Calculated properties

orthorhombic NiTiSi(010), 7.3 Å thick layer | DFT (LDA) | work function: 4.56 eV